Calculated properties

Calculations on Sn2PbSi5 [Cm] with revM06 (remark: doubtful: it includes the strain energy of another functional's geometry) yield an energy of mixing from Sn3Si5 and Pb3Si5 in the Cm structure of 2.248 meV/atom.